compound; space group; theory; heat of formation [eV/atom]
inverse spinel Zn2SnO4; Imma; r2SCAN+rVV10; -1.77
TmRu2Ge2; I4/mmm; DFT-r2SCAN; -0.68